Calculated properties

At the r²SCAN+rVV10 level, a cubic LaPt₂ (111)/cubic Ir (111) stack shows a work of separation per unit area of 3.81 J/m², a shortest interatomic distance across the interface of 2.72 Å and a Φ(LaPt₂) − Φ(Ir) of -1.67 eV.
At the r²SCAN+rVV10 level, Pmmn Ag3Sn(001) on Fm-3m LiBr(100) shows a shortest interatomic distance across the interface of 3.00 Å and a dipole-induced potential shift at the interface of 0.505 eV.